Computed values

1. Al4GaNPAs3 (Cm): PET-OMat-S (machine-learned potential) longitudinal speed of sound in a polycrystal 6.092 km/s, transverse speed of sound in a polycrystal 3.497 km/s, elastic Debye temperature 426.0 K
2. intermetallic LiTaRuSn (F-43m): PET-MAD-S 1.6+D3(BJ) (machine-learned potential) longitudinal speed of sound in a polycrystal 5.001 km/s, transverse speed of sound in a polycrystal 2.520 km/s, elastic Debye temperature 339.3 K
3. Au4Ca4Bi3Sb (P-43m): PBEsol longitudinal speed of sound in a polycrystal 3.338 km/s, transverse speed of sound in a polycrystal 1.800 km/s, elastic Debye temperature 201.1 K
4. intermetallic TiPd7 (Fm-3m): PET-OMat-S (machine-learned potential) longitudinal speed of sound in a polycrystal 4.709 km/s, transverse speed of sound in a polycrystal 2.271 km/s, elastic Debye temperature 306.6 K